Calculated properties

Crystal	Case	Method	Remark	Result
adatom of S on free-standing monolayer MoS2 (2H) under 2% biaxial compression	-	rev-vdW-DF2	-	most stable charge with Fermi level in mid gap 0.00 e
Pca2₁ ZrO₂ with 9.38% Mn on cation sites, compensated by vacancies on 4.69% of O sites	mechanically free, single Zr₂₉Mn₃O₆₁ SQS, monodomain, long axis as 1, polarization as 3, sign of P taken from the fluorite reference	r²SCAN+rVV10	not checked against measurements; a more distorted form of the stress-free polar phase is lower	elastic constant C11 305 GPa; elastic constant C22 361 GPa; elastic constant C33 348 GPa; elastic constant C23 123 GPa; elastic constant C13 96 GPa; elastic constant C12 127 GPa